Formula & Space group & System & Functional & WF [eV] \\
\hline
cubic NbRhCoGa & No. 216 & (110) surface plane, 10.7 Å slab & PBEsol & 4.5 \\